Computed values

Cl_O-doped MgZnO2 (Pmc2_1, 1.56% of O sites, 6.6×10^20 cm^-3), ordered alloy, periodic array of neutral dopants, site beside 2 Mg and 2 Zn, at the undoped r2SCAN lattice, site symmetry m, no spin-orbit coupling / TASK on r2SCAN geometries (remark: not checked against measurements; another form is close in energy, and other methods may prefer it) / dopant scattering potential for electrons (rms matrix element times cell volume, between states 0.56 Å⁻¹ apart and 0.78 eV from the band edge) 63 eV Å³
interstitial sodium near the interface between amorphous SiO2 and the underlying amorphous InGaZnO4, 1.7 Å into the amorphous SiO2 from interface 2, bonded to 5 O at charge +1 / TASK (remark: one site in one model; shallow levels aren't counted) / stable charge across the gap of amorphous InGaZnO4 1 e
NiSi [Pnma], randomly distributed substitutional W on Ni sites, 3.1 per 100 lattice sites, or 6% of the Ni sites / DFT-PBEsol / typical distance from W to the nearest W 4.18 Å / typical distance from W to the nearest Ni 2.68 Å / typical distance from W to the nearest Si 2.39 Å / typical distance from Ni to the nearest Ni 2.64 Å / typical distance from Ni to the nearest Si 2.27 Å / typical distance from Si to the nearest Si 2.63 Å
o-HfO2 [Pca21], N_O–Al_Hf complex, charge +3, spin 1/2, on the O site with 3 Hf at a mean 2.10 Å, about C1 symmetry / hybrid DFT (HSE06) (remark: the electron may be partly the host's own) / net spin on all the Al atoms 0.02 electrons / net spin on all the Hf atoms 0.02 electrons / net spin on all the N atoms 0.58 electrons / net spin on all the O atoms 0.38 electrons
hexagonal BN, N_B–Al_B complex, at the measured lattice, charge +1, spin 1/2, about C1 symmetry, nucleus: B with 3 N at 1.43 to 1.47 Å, 2.48 Å from the atom with the most spin / hybrid DFT (HSE06) (remark: in a test radical the isotropic part was over 25% off the all-electron value) / principal ¹¹B hyperfine value (smallest in size) -1.45 MHz / principal ¹¹B hyperfine value (middle in size) -2.76 MHz / principal ¹¹B hyperfine value (largest in size) -4.25 MHz / core-polarization part of the isotropic ¹¹B hyperfine coupling -0.54 MHz
third transition state of the Mo-O cleavage reaction in the aqueous etching of MoO3 by H3PO4 (modeled with the MoO2(OH)-OMoO2OH cluster), no further explicit waters, etchant at 1 mol/L, a path on which the metal first binds the new group; at this point: Mo-O breaks / ωB97M-V/SMD//B3LYP-D4 / intrinsic atomic orbital charge on the central Mo 1.96 e / intrinsic atomic orbital charge on the leaving O -0.79 e
Ta(NMe2)5 adsorbed on hydroxylated wurtzite ZnO(10-10), with 3.0 terminal OH, 3.0 bridging OH and 3.0 H2O per nm², coverage 0.75 per nm², reacted: TaC10H31N5 (with H from the surface, on O) / RPBE-D3//r2SCAN+rVV10 (remark: not checked against measurements; other products may be lower) / reactive adsorption energy from the gas (negative if exothermic) -1.90 eV
monoclinic ZrO2, Cl_O–Al_Zr complex, charge -1, spin 1/2, on the O site with 3 Zr at a mean 2.09 Å, about C1 symmetry, nucleus: Zr with 7 O at 2.05 to 2.31 Å, 5.65 Å from the atom with the most spin / hybrid DFT (HSE06) / net spin on the atom (in its Voronoi cell) 0.007 electrons / net s spin on the atom (in its PAW sphere) 0.002 electrons / net d spin on the atom (in its PAW sphere) 0.005 electrons
AlN, Li_Al–Ca_Al complex, charge -2, spin 1/2, about Cs symmetry, nucleus: Ca with 5 N at 2.16 to 2.78 Å, part of the defect, 2.16 Å from the atom with the most spin / hybrid DFT (HSE06) / quadrupole coupling eQVzz/h of ⁴³Ca 2.01 MHz / field-gradient asymmetry η 0.46 / net spin on the atom (in its Voronoi cell) 0.043 electrons / net s spin on the atom (in its PAW sphere) 0.007 electrons / net p spin on the atom (in its PAW sphere) 0.012 electrons / net d spin on the atom (in its PAW sphere) 0.028 electrons
GaN, H_i–Sn_Ga complex, charge +1, spin 1/2, about Cs symmetry, nucleus: Ga with 4 N at 1.93 to 1.96 Å, 3.23 Å from the atom with the most spin, mean of 2 alike / PBEsol on HSE06 geometries (remark: this charge is never the stable one; the isotropic part lacks core polarization) / isotropic ⁶⁹Ga hyperfine coupling a -11.2 MHz / axial ⁶⁹Ga hyperfine coupling b (A∥ = a + 2b) -0.38 MHz
adsorbate-free MgO(100), band of the rock of CH3 bonded to Si (the highest in wavenumber of 3 such; 2 modes per cell) at the reacting site after the step SiMe3(NMe2) → SiMe3* + NMe2*, 1.4 nm² cell / rev-vdW-DF2 (remark: not checked against measurements; the product may have lower forms) / infrared intensity (per cell, field normal to the surface) 78 km/mol
reaction Al(CH3)3* → Al(CH3)2* + CH3* on Al-terminated RuAl(100) precovered with 2.5 Me-amd per nm², 1.61 nm² cell, Me-amd: N,N'-dimethylacetamidinate / optB88-vdW//rev-vdW-DF2 (remark: the same calculation in rev-vdW-DF2 missed its lab check on clean surfaces' barriers; the layer rearranges into a higher form than its reference, and a lower one may exist) / activation barrier from the adsorbed reactant 0.90 eV / reverse activation barrier from the separately adsorbed products 0.82 eV
the reactant complex of the gas-phase abstraction W(CH3)6 + H → W(CH2)(CH3)5 + H2, doublet / ωB97X-D3(BJ) / C-H distance (bond that the reaction breaks) 1.10 Å / C-H Mayer bond order (bond that the reaction breaks) 0.96 / H-H distance (bond that the reaction forms) 3.15 Å / H-H Mayer bond order (bond that the reaction forms) 0.00
amorphous In-Ga oxide (In:Ga = 1:1), In atom (bonded to 6 O; 3.89 Å from the defect) at an O vacancy with one H 2.5 Å away (charge -1; as H on metal; the missing O was bonded to 3 In; the metals nearest to the vacant site are In at 1.6 Å, In at 1.9 Å, In at 2.2 Å, Ga at 3.2 Å and In at 3.5 Å) / LAK on r2SCAN geometries (remark: such values missed their lab check, which had only other elements; a learned potential made the glass; metals trap two of the electrons, and in HSE06 such forms are almost never as stable as charge +1) / quadrupole coupling C_Q of ¹¹⁵In -170 MHz
O dangling bond (backed by one Al) with added H near the interface of amorphous Al2O3 on monolayer WSe2, 1.0 Å into the amorphous Al2O3 from interface 2 / r2SCAN+rVV10 (remark: one site in one model; this method missed its lab check) / O-H bond length (charge state 0) 0.966 Å / harmonic O-H stretch wavenumber (charge state 0) 3732 cm-1 / anharmonic O-H stretch wavenumber (charge state 0) 3546 cm-1 / harmonic O-D stretch wavenumber (charge state 0) 2717 cm-1 / anharmonic O-D stretch wavenumber (charge state 0) 2618 cm-1
Ge, F_i–S_Ge complex, at the measured lattice, charge +1, atom: Ge with 1 F at 1.90 Å and 3 Ge at 2.46 Å, 1.9 Å from the defect / DFT (r2SCAN) / Bader charge of Ge (ground state) 0.45 e / change in the Bader charge of Ge (from the perfect crystal) 0.45 e